Simulation summary

| formula | space group | case | theory | remark | result | observed |
|---|---|---|---|---|---|---|
| NaSbSeTe | P3m1 | - | PBEsol | - | hole mass (harmonic mean over directions) 0.083 m_e | - |
| lithium hydride | Fm-3m | uniaxially strained by -1.6% along [111] | PET-OMAD-S (machine-learned potential) | - | energy relative to the unstrained cell 0.532 meV/atom; uniaxial stress, positive in tension -1.368 GPa | - |
| AuAg2Sn | Pmm2 | +0.8% biaxial strain in the (010) plane | SCAN | - | density of states within about 0.2 eV of the Fermi level 0.279 states/eV per atom | - |
| SnGeSi2O8 | C2 | - | LDA | doubtful: it relaxed to a cell whose proportions differ from the given one's by over 8% | formation energy -2.38 eV per atom | - |
| zinc-blende GaAs | F-43m | -1% biaxial strain in the (110) plane | PBE+D3 | - | energy relative to the unstrained cell 2.187 meV/atom; mean in-plane stress, positive in tension -1.455 GPa | - |
| Sc5AlN6 | P31m | - | r2SCAN | - | hole mass (harmonic mean over directions) 0.405 m_e | - |
| GaAl2N3 | P3m1 | - | LAK | - | formation energy -1.28 eV per atom | - |
| Sr2NbZrO6 | I4/m | - | PBEsol | - | density of states within about 0.2 eV of the Fermi level 0.230 states/eV per atom | - |
| SmGd | P63/mmc | - | PBEsol | - | formation energy 0.01 eV per atom | - |
| Li2Cr3TeO8 | R-3m | +0.75% biaxial strain parallel to (10-10) | PBEsol | - | lattice constant c 15.27 Å; density 4.638 g/cm³; mean distance to the nearest neighbour 1.993 Å; shortest distance from O to its first shell of neighbours 1.978 Å; longest distance from O to its first shell of neighbours 2.138 Å; strain normal to the (10-10) plane -0.527 % | - |
| KLiPb2Cl6 | P4/mmm | - | PET-MAD-S 1.6 (machine-learned potential) | - | volume 35.9 Å³ per atom | - |
| fcc platinum | - | - | r2SCAN | - | bulk modulus 265 GPa | bulk modulus 278.3 GPa (298 K, isothermal) |
| Ta | Fm-3m | - | revTPSS | - | calculated band gap 0.00 eV | Ta (Im-3m): band gap 0 eV (a metal, no gap) |
| ZnSn3O4 | P4mm | - | PBE+rVV10L | doubtful: it includes the strain energy of another functional's geometry | formation energy -1.29 eV per atom | - |
| InS | - | sheet, +1% biaxial strain in its plane | rSCAN | - | electron effective mass 0.39 electron masses | - |
| Bi2InGaO6 | P-6m2 | - | SevenNet-0+D3(BJ) (machine-learned potential) | - | shear modulus (Hill average) 37.14 GPa; Young's modulus (Hill average) 102.5 GPa; elastic constant C11 173.4 GPa; elastic constant C12 126.6 GPa; elastic constant C13 122.7 GPa; elastic constant C33 197.5 GPa | - |